{"formula": "the aqueous cleavage of the P-O bond of [P(O)(OH)2-OP(O)2(OH)]⁻ by water", "case": "3 further explicit waters, in pure water, direct path with no adduct", "xc": "r²SCAN-D4/SMD//B3LYP-D4", "remark": "this method missed its lab check", "Gibbs energy barrier at 25 °C (largest rise from the reactants or any minimum reached first) [kJ/mol]": 114.7, "log10 of the Eyring rate per bond in s⁻¹ (25 °C, in pure water)": -7.3}
{"formula": "aqueous cleavage of the Si-N bond of SiF-NH at a corner of the cage Si4(NH)6, whose other corners bear H (a cluster model of silicon nitride) by water", "case": "3 further explicit waters, in pure water, an alternative to the lowest path found, associative path", "xc": "ωB97M-V/SMD//B3LYP-D4", "remark": "this method missed its lab check; ωB97M-V's Si-N barriers are far below those from measured etch rates", "Gibbs energy barrier at 25 °C (largest rise from the reactants or any minimum reached first) [kJ/mol]": 80.2}
{"formula": "breaking of the Ga-As bond in a cluster model of GaAs, GaCl₂(H₂O)-AsH₂, on reaction with HCl in the aqueous phase", "case": "3 further explicit waters, etchant at 1 mol/L, its parts already together, a path on which the metal first binds the new group", "xc": "PBE0-D3(BJ)/SMD//B3LYP-D4", "remark": "this method missed its lab check; the metal has fewer neighbors than in many solids, so may react far more easily than its film; the metal may hold too few waters; ωB97M-V's barriers on metals are below measured ones", "Gibbs energy barrier at 25 °C (largest rise from the reactants or any minimum reached first) [kJ/mol]": 44.0, "log10 of the Eyring rate per bond in s⁻¹ (25 °C, 1 mol/L of preassociated etchant)": 5.1}
{"formula": "Hf–N bond cleavage in Hf(OH)₃-NHHf(OH)₃ (a cluster model of an oxidized hafnium nitride surface) by HCl in aqueous solution", "case": "3 further explicit waters, etchant at 1 mol/L, its parts already together, a path on which the metal first binds the new group", "xc": "ωB97M-V/SMD//B3LYP-D4", "remark": "this method missed its lab check; the metal has fewer neighbors than in many solids, so may react far more easily than its film; the metal may hold too few waters; ωB97M-V's barriers on metals are below measured ones; forms with a further bridge, which can be much lower, were left out", "Gibbs energy barrier at 25 °C (largest rise from the reactants or any minimum reached first) [kJ/mol]": 62.6, "log10 of the Eyring rate per bond in s⁻¹ (25 °C, 1 mol/L of preassociated etchant)": 1.8}
{"formula": "aqueous cleavage of the B-O bond of B(OH)2-OSi(OH)3 (a cluster model of borosilicate glass) by H2O2 (keeping its O-O bond)", "case": "3 further explicit waters, etchant at 1 mol/L, associative path", "xc": "ωB97M-V/SMD//B3LYP-D4", "remark": "this method missed its lab check", "Gibbs energy barrier at 25 °C (largest rise from the reactants or any minimum reached first) [kJ/mol]": 57.8, "log10 of the Eyring rate per bond in s⁻¹ (25 °C, 1 mol/L of etchant)": 2.7, "log10 of the second-order Eyring rate constant per bond in L mol⁻¹ s⁻¹ (25 °C, dilute limit)": 2.7}
{"formula": "joint attack of aqueous HF and H₃O⁺ on cluster-modeled low-k organosilicate (Si(OSiH₃)₂(CH₃)-OSiH₃) with Si-O bond rupture", "case": "3 further explicit waters, etchant at 1 mol/L, its parts already together, an alternative to the lowest path found, associative path", "xc": "PBE0-D3(BJ)/SMD//B3LYP-D4", "remark": "this method missed its lab check", "Gibbs energy barrier at 25 °C (largest rise from the reactants or any minimum reached first) [kJ/mol]": 90.3}
{"formula": "splitting of SiF₃–CH₃ (a cluster mimicking low-k organosilica) at the Si–C bond by F⁻ in water", "case": "2 further explicit waters, etchant at 1 mol/L, an alternative to the lowest path found, associative path", "xc": "DLPNO-CCSD(T)/CBS//B3LYP-D4 plus ωB97M-V/SMD solvation", "remark": "this method missed its lab check; rough, as a constrained structure stands in for a saddle", "Gibbs energy barrier at 25 °C (largest rise from the reactants or any minimum reached first) [kJ/mol]": 139.5}
{"formula": "reaction of the HF₂⁻ anion with Si(OSiH₃)₃–OSiH₃ (model compound for SiO₂) that cleaves the Si–O linkage in water", "case": "3 further explicit waters, etchant at 1 mol/L, associative path", "xc": "ωB97M-V/C-PCM//B3LYP-D4", "remark": "this method missed its lab check", "Gibbs energy barrier at 25 °C (largest rise from the reactants or any minimum reached first) [kJ/mol]": 64.4, "log10 of the Eyring rate per bond in s⁻¹ (25 °C, 1 mol/L of etchant)": 1.5}
{"formula": "acidic In–O hydrolysis (cluster: InF₂(H₂O)-OIn(OH)₂(H₂O), model for: In₂O₃, etchant: aq. H₃O⁺)", "case": "3 further explicit waters, etchant at 1 mol/L, hydrolysis", "xc": "ωB97M-V/C-PCM//B3LYP-D4", "remark": "this method missed its lab check; the metal has fewer neighbors than in many solids, so may react far more easily than its film; the metal may hold too few waters; ωB97M-V's barriers on metals are below measured ones; forms with a further bridge, which can be much lower, were left out", "Gibbs energy barrier at 25 °C (largest rise from the reactants or any minimum reached first) [kJ/mol]": 62.0, "log10 of the Eyring rate per bond in s⁻¹ (25 °C, 1 mol/L of etchant)": 1.9}
{"formula": "acidic Ga–P hydrolysis (cluster: Ga(OH)₂(H₂O)-PH₂, model for: GaP, etchant: aq. H₃O⁺)", "case": "3 further explicit waters, etchant at 1 mol/L, hydrolysis", "xc": "DLPNO-CCSD(T)/CBS//B3LYP-D4 plus ωB97M-V/SMD solvation", "remark": "this method missed its lab check; the metal has fewer neighbors than in many solids, so may react far more easily than its film; the metal may hold too few waters; ωB97M-V's barriers on metals are below measured ones", "Gibbs energy barrier at 25 °C (largest rise from the reactants or any minimum reached first) [kJ/mol]": 67.1, "log10 of the Eyring rate per bond in s⁻¹ (25 °C, 1 mol/L of etchant)": 1.0}
{"formula": "the aqueous cleavage of the Ge-H bond of GeH2(GeH3)-H (a cluster model of germanium) by HF2⁻", "case": "3 further explicit waters, etchant at 1 mol/L, direct path with no adduct", "xc": "LC-ωPBE-D3(BJ)/SMD//B3LYP-D4", "remark": "this method missed its lab check; ωB97M-V's barriers for Ge and SiGe are far above those from measured etch rates", "Gibbs energy barrier at 25 °C (largest rise from the reactants or any minimum reached first) [kJ/mol]": 138.5, "log10 of the Eyring rate per bond in s⁻¹ (25 °C, 1 mol/L of etchant)": -11.5}
{"formula": "the aqueous cleavage of the Si-H bond of Si(OH)-H on an edge of a ten-atom cage cut from silicon and capped with H, as on a (100) face (a cluster model of silicon) by water", "case": "3 further explicit waters, in pure water, associative path", "xc": "PBE0-D3(BJ)/SMD//B3LYP-D4", "remark": "this method missed its lab check", "Gibbs energy barrier at 25 °C (largest rise from the reactants or any minimum reached first) [kJ/mol]": 93.6, "log10 of the Eyring rate per bond in s⁻¹ (25 °C, in pure water)": -3.6}